{"compound": "zirconium disilicide", "space_group": "Cmcm", "system": "O_i migration", "method": "RPBE on rescaled r²SCAN geometries", "remark": "not checked against measurements; an unconverged hop may be higher", "classical energy barrier to three-dimensional migration (no ZPE) [eV]": 1.23, "Em for 3D diffusion (incl. r2SCAN ZPE) [eV]": 1.21}